gas-phase ion-pair formation e⁻ + Rh(dmae) → Rh⁻ + dmae⁺ (rearranged) + e⁻, dmae: 2-dimethylaminoethoxo
functional: ωB97M-V//ωB97X-D3(BJ)
remark: not checked against measurements; a ground state's spin is unsure; spin-contaminated; an atom's spin-orbit lowering may be too small
thermochemical threshold energy at 0 K: 7.25 eV

gas-phase dissociative electron attachment e⁻ + GeMe(CF3) → Ge(CF3) + CH3⁻
functional: B2GP-PLYP-D3(BJ)//ωB97X-D3(BJ)
remark: not checked against measurements
thermochemical threshold energy at 0 K: 2.83 eV

gas-phase dissociative ionization e⁻ + Zn(NHtBu) → Zn + NHtBu⁺ (rearranged) + 2 e⁻
functional: CCSD(T)//ωB97X-D3(BJ)
remark: not checked against measurements
thermochemical threshold energy at 0 K: 5.97 eV

Cl-loss channel forming HfH2⁻ in DEA to gaseous HfH2Cl
functional: ωB97M-V//ωB97X-D3(BJ)
remark: not checked against measurements
thermochemical threshold energy at 0 K: 4.86 eV

the gas-phase dissociative electron attachment e⁻ + Si(NMe2)(OMe) → Si(OMe) + NMe2⁻
functional: PBE0-D3(BJ)//ωB97X-D3(BJ)
remark: not checked against measurements
thermochemical threshold energy at 0 K: 3.41 eV

gas-phase dissociative electron attachment e⁻ + Ta(NtBu)H2 → TaH2⁻ + NtBu
functional: ωB97M-V//ωB97X-D3(BJ)
remark: not checked against measurements; a ground state's spin is unsure
thermochemical threshold energy at 0 K: 5.39 eV

production of SH⁻ plus LaCl2 by dissociative attachment of a free electron to vapor-phase LaCl2(SH)
functional: CCSD(T)//ωB97X-D3(BJ)
remark: not checked against measurements
thermochemical threshold energy at 0 K: 1.72 eV

gas-phase dissociative ionization e⁻ + AlMe(Me-amd) → Al(Me-amd)⁺ + CH3 + 2 e⁻, Me-amd: N,N'-dimethylacetamidinato
functional: CCSD(T)//ωB97X-D3(BJ)
remark: not checked against measurements
thermochemical threshold energy at 0 K: 8.63 eV

the gas-phase ion-pair formation e⁻ + Ga(NEtMe)3 → Ga(NEtMe)2⁻ + NEtMe⁺ (rearranged) + e⁻
functional: B2GP-PLYP-D3(BJ)//ωB97X-D3(BJ)
remark: not checked against measurements
thermochemical threshold energy at 0 K: 6.76 eV

gas-phase Fe(C4H6)(CO)2⁺ production via e⁻ + Fe(C4H6)(CO)3 → Fe(C4H6)(CO)2⁺ + CO + 2e⁻, ligand: butadiene
functional: ωB97M-V//ωB97X-D3(BJ)
remark: not checked against measurements; far from the other functionals; the double hybrid and the other functionals disagree; a ground state's spin is unsure
thermochemical threshold energy at 0 K: 8.22 eV

dissociative (e,2e) reaction of gas-phase SiCl2(NCO) leading to neutral SiCl(NCO) and the Cl⁺ ion
functional: CCSD(T)//ωB97X-D3(BJ)
remark: not checked against measurements
thermochemical threshold energy at 0 K: 15.72 eV

gas-phase ion-pair formation e⁻ + ZnH(NEt2) → ZnH⁻ + NEt2⁺ (rearranged) + e⁻
functional: B2GP-PLYP-D3(BJ)//ωB97X-D3(BJ)
remark: not checked against measurements
thermochemical threshold energy at 0 K: 7.45 eV